Simulation summary

Formula  Symmetry  Case  Theory  Remark  Result
Ag7Au3  C2/m, No. 12  -  r²SCAN  doubtful  electronic DOS in a window of about ±0.2 eV centered on the Fermi energy 0.222 states/eV per atom
Ba2NiB2O6  C2/m  -  PBEsol+DMFT  -  largest long-lived d-shell local moment in the paramagnetic state 1.891 Bohr magnetons; maximum short-time (τ = 0) d-shell moment 1.919 Bohr magnetons
BaSi2  P4332  Mg substituting for Si, 1 in 16  optB88-vdW  -  calculated electronic gap between occupied and empty levels 0.000 eV
AlMg5Ca6  C2/m, No. 12  neutral point defect V_Ca (next to 1 Al, 6 Ca and 7 Mg), 24-atom cell  r²SCAN  -  average outward movement of the atoms coordinating the defect site -0.321 Å; largest host-atom relaxation distance 1.327 Å
AgYSe2  P-3m1, No. 164  -  r²SCAN+D3(BJ)-ATM  -  V/N 23.8 Å3/atom
Mo5NbTi2  I4/mmm, No. 139  neutral point defect Mo_Nb, 32-atom cell, from the pure elements  rVV10  doubtful: it includes the strain energy of another functional's geometry  E_form -0.25 eV
NbMo4SSe9  Cm  -  r²SCAN  -  electronic DOS in a window of about ±0.4 eV centered on the Fermi energy 0.341 states/eV per atom
Hf6VSb2  P31m  neutral Sb vacancy, 27-atom cell, from the pure elements  r²SCAN  -  E_form 3.89 eV
SnNiRhLaAs(100) slab  P4/nmm, No. 129  4.3 Å film  PBEsol  -  work function φ 3.98 eV
delafossite YCuO2  R-3m  Nb substituting for Cu, 25% Nb  PBEsol  doubtful: the cells may differ in a second way, such as a distortion that only some of them made, so their differences needn't come from the stated change  maximum atom-resolved spin moment 0.785 Bohr magnetons
Co2Rh(100) slab  P4/nmm, No. 129  3.9 Å film  PBEsol  -  work function φ 4.57 eV
Rb  I4/mmm  (001) surface, 10.7 Å film  MACE-MPA-0 (machine-learned potential)  doubtful  surface energy σ 0.05 J m⁻²
Ga7Cu2Y3  R-3m, No. 166  neutral point defect B_i, 48-atom cell  HSE06  -  electronic DOS in a window of about ±0.4 eV centered on the Fermi energy 0.264 states/eV per atom
RuCaBN  P4/nmm, No. 129  point defect Ir_Ru, 12.5% Ir  LDA  -  electronic DOS in a window of about ±0.4 eV centered on the Fermi energy 0.514 states/eV per atom
CrCsTe2  R-3m, No. 166  -  HISS  -  calculated width of the largest electronic gap close to E_F 0.925 eV; calculated electronic gap between occupied and empty levels 0.925 eV; maximum atom-resolved spin moment 3.616 Bohr magnetons
WTi2CaO8(100) slab  C2/m, No. 12  7.0 Å film  MGGAC  -  ionization energy 7.76 eV
CdBa2Sb2  Ibam, No. 72  point defect Li_Cd, 25% Li  HSE06  -  calculated width of the largest electronic gap close to E_F 0.842 eV; calculated electronic gap between occupied and empty levels 0.000 eV
AlAgZr  -  (100)-oriented film, about 11 Å thick, with Zn for the outermost Ag  HISS  -  calculated band gap E_g 0.00 eV
Ga4CoRh3(110) slab  P4/mmm, No. 123  10.5 Å film  HSE06  doubtful: the k-mesh, or the interpolation on it, may be too coarse  work function φ 4.71 eV
NiFeK2Cl6  C2, No. 5  -  PBEsol+SOC  -  net spin moment 0.60 μB per atom
Rh5ScMg4  P4/mmm, No. 123  -  SevenNet-0 (machine-learned potential)  -  min. optical phonon freq. at Γ (imag. as negative) 58.94 cm⁻¹
Bi3Ca4Ba2F2  I4/mmm, No. 139  -  PBEsol  -  electronic DOS in a window of about ±0.4 eV centered on the Fermi energy 0.545 states/eV per atom
Zr7HfN8  C2/m, No. 12  point defect Se_N (site 4 of 4), 1 in 24  r²SCAN  doubtful  substitution energy E_sub 4.03 eV
Hf3VC2As2  P3m1  neutral H interstitial, 32-atom cell  r²SCAN+SOC  -  electronic DOS in a window of about ±0.4 eV centered on the Fermi energy 0.377 states/eV per atom